{"formula": "CoIrNb2Si2", "sg": "P-4m2", "case": "(1,1) superlattice", "xc": "MS2", "remark": "doubtful: it includes the strain energy of another functional's geometry", "formation energy [eV/atom]": -0.57}
{"formula": "marcasite-type N2Ru", "xc": "r2SCAN meta-GGA", "volume [Å³/atom]": 9.0}
{"formula": "Au2KP", "sg": "I-42d", "xc": "PBEsol+SOC", "calculated band gap [eV]": 0.75}
{"formula": "GaHf4Sn", "sg": "P4/mcc", "case": "(1,1) superlattice", "xc": "r2SCAN meta-GGA", "volume [Å³/atom]": 20.8}